Calculated properties

| Compound | Symmetry | Case | Functional | Shear modulus (Hill average) [GPa] | Young's modulus (Hill average) [GPa] | Elastic constant C11 [GPa] | Elastic constant C12 [GPa] | Elastic constant C13 [GPa] | Elastic constant C33 [GPa] |
|---|---|---|---|---|---|---|---|---|---|
| rhombohedral ordered Ba₀.₅Sr₀.₅Cd | R3m | in the BaSrZn₂ lattice | MACE-MPA-0 (machine-learned potential) | 7.28 | 19.97 | 48.28 | 35.61 | 19.18 | 22.87 |